First-principles data

According to SevenNet-l3i5 (machine-learned potential), Mg substituting for Cd (next to 4 S) in CdZn3S3Se (P3m1) (1 in 8) has a substitution energy of -1.63 eV.
According to AM05, In_Au in tetragonal PtAu2Zn (P4/mmm) (1 of 16 replaced) (remark: doubtful: it includes the strain energy of another functional's geometry) has a substitution energy of -0.32 eV.
At the DFT-LDA level, S_Br (site 1 of 3) in monoclinic C6NH6Br3 (P21/m) (1 of 6 replaced) (remark: doubtful: it includes the strain energy of another functional's geometry) shows a substitution energy of 1.50 eV.
At the PET-OMat-S (machine-learned potential) level, As_Al in MoSi2-type Au2Al (1 of 9 replaced) shows a substitution energy of 1.71 eV.